Q: What does MS-B86bl give for La2CoAg [P21/m] (remark: doubtful: it includes the strain energy of another functional's geometry)?
A: The formation energy from the elements is -0.1 eV/atom.

Task: estimate the r2SCAN+D3(BJ) result for the point defect V_O^{0} (4-fold site) in LiH3O2 [C2/m] (vs. pure elements, 48 atoms/cell).
Answer: defect formation energy 4.1 eV

Q: What does DFT-LDA give for the ZrPd2Cu (100) surface [Pmmn] (film thickness 9.1 Å)?
A: The DOS within ~0.2 eV of EF is 0.552 states/eV per atom.

Task: estimate the HISS result for In2AlP2As [P3m1].
Answer: calculated widest DOS gap near the Fermi level EF 1.868 eV and calculated E_LUMO − E_HOMO 1.868 eV

Task: estimate the HISS+SOC result for Ra2Sn [Fm-3m].
Answer: calculated widest DOS gap near the Fermi level EF 0.311 eV and calculated E_LUMO − E_HOMO 0.311 eV

Task: estimate the DFT-LDA result for the TeSe5 (100) surface [C2] (film thickness 15.8 Å).
Answer: calculated minimum direct energy gap 0.554 eV

Task: estimate the HSE06+D3(BJ) result for 1T-TiTe2 [P-3m1].
Answer: DOS within ~0.4 eV of EF 0.322 states/eV per atom

Q: What does r2SCAN+rVV10 give for wolframite-type MgMoO4?
A: The electron effective mass is 1.80 mₑ.

Task: estimate the GGA-PBEsol result for the (100) surface of NiAl2 [C2/m] (19.2 Å film) (remark: doubtful).
Answer: DOS within ~0.2 eV of EF 0.488 states/eV per atom

Task: estimate the r2SCAN meta-GGA result for the LuAgTe2 (11-20) surface [P-3m1] (film thickness 10.6 Å).
Answer: electron affinity χ 4.1 eV

Task: estimate the DFT-LDA result for the point defect Ag_Sn^{0} (next to 2 Ag and 5 Au) in Au7AgIn6Sn2 [Pmm2] (vs. pure elements, 32 atoms/cell) (remark: doubtful: it includes the strain energy of another functional's geometry).
Answer: defect formation energy 0.5 eV

Q: What does optPBE-vdW give for MnAgIn2Te4 [I-42m]?
A: The DOS within ~0.4 eV of EF is 0.351 states/eV per atom, the spin polarisation of the electronic states near the Fermi level is -54.74 % and the largest local spin magnetic moment μ_spin is 3.977 Bohr magnetons.

Q: What does HSE06 hybrid DFT give for the Nb5Ga3 (101) surface [I4/mcm] (film thickness 11.3 Å)?
A: The calculated band gap is 0.0 eV.
When bulk Nb5Ga3 (tetragonal, I4/mcm) is measured, the band gap is 0 eV (a metal, no gap).

Task: estimate the EAM (force field) result for the (100) surface of MgPt5Pd2 [I4/mmm] (3.9 Å film).
Answer: surface energy γ 1.8 J/m2

Q: What does HSE06 hybrid DFT give for the (110) surface of ScIrGa2 [Cmcm] (7.7 Å film) (remark: doubtful: it includes the strain energy of another functional's geometry)?
A: The surface energy γ is 1.9 J/m2.

Q: What does GGA-PBEsol give for SrCdSbBr [C2/m]?
A: The a-axis lattice constant is 8.147 Å, the b lattice parameter is 4.707 Å, the lattice parameter c is 13.42 Å, the mass density is 5.296 g/cm3, the average nearest-neighbor distance ⟨dNN⟩ is 2.957 Å and the average distance between Sr and its 6 nearest neighbours is 3.201 Å.

Q: What does GGA-PBEsol give for the point defect V_Na^{0} in RbNa2Cu3P2 [R-3m] (supercell size: 32 atoms)?
A: The calculated widest DOS gap near the Fermi level EF is 0.560 eV and the calculated E_LUMO − E_HOMO is 0.000 eV.

Task: estimate the HISS result for the point defect As_Bi in Au3Sn2Bi2 [C2/m] (As doping level: 12.5%).
Answer: DOS within ~0.4 eV of EF 0.318 states/eV per atom

Q: What does MN15 give for the point defect Al_Hg in CuHgF5 [P-1] (1/4 substitution) (remark: doubtful)?
A: The calculated widest DOS gap near the Fermi level EF is 2.109 eV and the calculated E_LUMO − E_HOMO is 2.109 eV.

Q: What does HSE06 hybrid DFT give for the LiLa2NbO6 (010) surface [P21/c] (film thickness 8.6 Å)?
A: The average nearest-neighbor distance ⟨dNN⟩ is 2.010 Å, the height difference between the highest and lowest nuclei in the film is 7.849 Å and the min. internuclear distance is 1.845 Å.

Task: estimate the rMS-RPBEl result for the Ti2Fe (110) surface [I4/mmm] (film thickness 12.5 Å).
Answer: DOS within ~0.2 eV of EF 0.896 states/eV per atom

Q: What does DFT-LDA give for the point defect Nb_Zr in ZrIr5P [P4/mmm] (1/4 substitution)?
A: The DOS within ~0.4 eV of EF is 0.567 states/eV per atom.

Q: What does GGA-PBEsol give for ZrPdIn2 [Cmcm]?
A: The calculated band gap is 0.0 eV.

Task: estimate the SevenNet-0 (machine-learned potential) result for the point defect Br_O in 2H-YCuO2 (1/16 substitution).
Answer: substitutional energy 2.8 eV

Task: estimate the r2SCAN meta-GGA result for the point defect V_Si^{0} in NbMoSi [Pnma] (supercell size: 24 atoms).
Answer: DOS within ~0.4 eV of EF 0.627 states/eV per atom

Task: estimate the r2SCAN meta-GGA result for ZrMo2Ga4 [I4/mmm].
Answer: elastic stiffness constant C33 321.7 GPa, elastic stiffness constant C44 47.85 GPa, Poisson's ratio (Voigt–Reuss–Hill average) 0.295, longitudinal wave speed cL in a polycrystal 5.673 km s⁻¹, speed of sound (shear waves, polycrystal) 3.058 km s⁻¹ and Debye temperature derived from elastic moduli 402.7 K

Task: estimate the HSEsol result for the Rb2ReCl6 (111) surface [Fm-3m] (film thickness 17.2 Å) (remark: not the ground state).
Answer: calculated band gap 2.9 eV

Q: What does GAM give for Pt5Ga3 [Pbam]?
A: The DOS within ~0.4 eV of EF is 0.345 states/eV per atom.

Task: estimate the r2SCAN meta-GGA result for Sn6PbGeSi4 [C222].
Answer: formation energy from the elements 0.2 eV/atom

Q: What does rVV10 give for Ge substituting for C (site 1 of 8) in W2MoSi5C8 [R3m] (12.5% Ge)?
A: The DOS within ~0.4 eV of EF is 0.401 states/eV per atom.

Task: estimate the HSE06 hybrid DFT result for the Rh2In2Sn (10-10) surface [P-3m1] (film thickness 11.5 Å).
Answer: DOS within ~0.2 eV of EF 0.446 states/eV per atom

Q: What does r2SCAN+D3(BJ) give for the point defect Te_I (3-fold site) in SrI2 [Pbca] (1/16 substitution)?
A: The total spin moment ms of the cell is 1 Bohr magnetons.